First-principles data

r²SCAN, harmonic gives hexagonal KAu5 (space group P6/mmm, hexagonal) a 1D u_rms(Au) at 298 K (r2SCAN) of 0.099 angstrom.